Computed values

reaction Ru(chd)(CO)* → Ru(CO)* + chd* on Ru(10-15), chd: 1,3-cyclohexadiene
functional: optB88-vdW//rev-vdW-DF2
remark: the same calculation in rev-vdW-DF2 missed its lab check
activation energy from the adsorbed reactant: 0.64 eV

*CH3CH → *CH3C + *H over Mo(111)
functional: r2SCAN+rVV10//rev-vdW-DF2
remark: the same calculation in rev-vdW-DF2 missed its lab check
activation energy from the adsorbed reactant: 0.16 eV